formula & space group & case & functional & remark & result \\
\hline
CaMgPt$_{2}$Si$_{2}$(10$\bar{1}$1) surface & P$\bar{3}$m1 & half a layer of Mg termination above Pt & DFT (r2SCAN) & - & shift of the outer Mg atoms toward the vacuum, relative to the slab midplane -0.03 Å \\
GeO$_{8}$Sn$_{3}$ & Immm & $\mathrm{Al_{Ge}}$ & r2SCAN with HSE06 band edges & further charges may be stable & number of unpaired spins in charge state 0 1; number of unpaired spins in charge state -1 0.00 \\